Simulation summary

When In4Te4SeS in #1 is calculated with r2SCAN+rVV10, the magnetic moment per atom is 0.00 μB per atom.